Computed values

[rVV10] C6H2F4O2 (space group P2_1/c, monoclinic), under 1 GPa pressure: electron effective mass = 0.60 m_e
[PBEsol] zirconium molybdenum chromium carbide Zr2Mo2CrC5 (space group R3m, rhombohedral), under uniaxial strain of -1% in the [0001] direction: magnetic moment = 0.16 μB/atom